[r²SCAN] Mo2P3 (space group C2/m): interband ε2 at 3 eV = 15, interband ε2 at 5 eV = 16